Calculated properties

Task: estimate the r2SCAN ΔSCF on r2SCAN+rVV10 geometries result for a Cl atom (bonded to H, and to Ti of the surface; donating an H bond to O) of intact adsorbed HCl on TiO$_2$(101) (anatase, clean surface) (areal coverage of 0.86 per square nanometer) (remark: not checked against measurements).
Answer: core-level Cl 2p3/2 binding-energy shift (relative to Cl bonded to H in gaseous HCl) -1.77 eV, initial-state part of the Cl 2p3/2 shift (relative to Cl bonded to H in gaseous HCl) 0.37 eV and final-state (screening) part of the Cl 2p3/2 shift (relative to Cl bonded to H in gaseous HCl) -2.14 eV

Q: What does PBEsol ΔSCF on r2SCAN+rVV10 geometries give for a Cl atom (bonded to Nb, and to Hf of the surface) of intact adsorbed NbCl5 on amorphous HfO$_2$ with 6.7 OH groups/nm² (areal coverage of 0.84 per square nanometer) (remark: not checked against measurements; one small patch, and a learned potential made the glass; a bond of the surface opens)?
A: The core-level Cl 2p3/2 binding-energy shift (relative to Cl bonded to Nb in gaseous NbCl5, a mean over 5 such atoms) is -2.67 eV.